Computed values

Q: What does DFT-HSE06 give for the (110) ordered W<sub>0.5</sub>Mo<sub>0.5</sub>Al surface (P4mm) (slab thickness = 9.1 Å)?
A: The theoretical band gap is 0.00 eV.

Task: estimate the vdW-DF2 result for N2 O1 Zr2 (I4/mmm) (remark: doubtful: it includes the strain energy of another functional's geometry).
Answer: formation energy -2.32 eV per atom

Q: What does DFT-HSE06 give for a V<sub>Ti</sub> (q = 0) center (12-fold site) in titanium cobalt sulfide Ti<sub>6</sub>CoS<sub>2</sub> (P31m) (27 atoms per supercell)?
A: The density of states within about 0.4 eV of the Fermi level is 0.512 states/eV per atom.

Q: What does DFT-HSE06 give for a Sn<sub>Se</sub> (q = 0) center (next to 1 Sn and 2 Te) in a sheet of Se6 Sn2 Te1 (27-atom supercell, elemental reference states)?
A: The formation energy is 0.81 eV.

Task: estimate the PET-OMat-S (machine-learned potential) result for a Sb<sub>S</sub> center (site 1 of 2) in Ga1 O2 P1 S2 (P1) (on 1 of 12 sublattice sites).
Answer: substitution energy 2.07 eV

Q: What does rev-vdW-DF2 give for the (10-10) surface plane of Mg-Hf-Pt compound Mg<sub>2</sub>HfPt<sub>3</sub> (P-3m1) (slab thickness = 7.9 Å)?
A: The theoretical band gap is 0.00 eV.

Q: What does DFT-PBEsol give for the Ba-Ag-Zn compound BaAg<sub>4</sub>Zn<sub>4</sub> (I4/m)?
A: The volume is 20.6 Å³ per atom.

Q: What does HISS give for the (110) surface plane of Co-Ni-Cu compound Co<sub>2</sub>NiCu<sub>2</sub> (I4mm) (slab thickness = 5.2 Å) (remark: doubtful: it includes the strain energy of another functional's geometry)?
A: The surface energy is 1.16 J/m².

Task: estimate the PET-OMat-S (machine-learned potential) result for the (10-10) surface of MgScCu2 (P63/mmc) (11.4 Å film).
Answer: surface energy 1.49 J/m²

Task: estimate the HISS result for the (100) surface plane of barium iron silicide BaFeSi<sub>3</sub> (I4mm) (slab thickness = 6.4 Å).
Answer: theoretical band gap 0.00 eV

Q: What does SCAN+rVV10 give for Ba2 H2 Se1 (P-3m1)?
A: The hole mass (harmonic mean over directions) is 0.703 m_e.

Q: What does r²SCAN+rVV10 give for an Ir<sub>Cr</sub> center in hexagonal CrSi<sub>2</sub> (on 1 of 9 sublattice sites)?
A: The substitution energy is 1.90 eV.

Task: estimate the HSE12s result for the calcium palladium antimonide Ca<sub>2</sub>Pd<sub>3</sub>Sb<sub>2</sub> (C2/m).
Answer: density of states within about 0.4 eV of the Fermi level 0.317 states/eV per atom

Q: What does DFT-PBEsol give for a V<sub>C</sub> (q = 0) center (site 2 of 2) in C7 Ge1 Si8 (F-43m) (64-atom supercell, elemental reference states)?
A: The formation energy is 4.41 eV.

Task: estimate the HSE12s result for an ultrathin sheet of In1 Sb1 Se5 Sn2 (Cmc2<sub>1</sub>) (1L).
Answer: theoretical band gap 1.56 eV

Task: estimate the PET-OMat-S (machine-learned potential) result for the (010) surface of Ca6AgGa5 (Cmmm) (15.3 Å film).
Answer: surface energy 0.59 J/m²